Calculated properties

With r²SCAN, we obtain for tetragonal Sc$_{4}$GeS$_{3}$ (space group I4/mmm, No. 139) a net spin moment of 0.00 μB/atom.
With r²SCAN, we obtain for VCrMn4Co6B6 (space group Pmm2) a shear modulus μ of 163 GPa and an E-modulus of 399 GPa.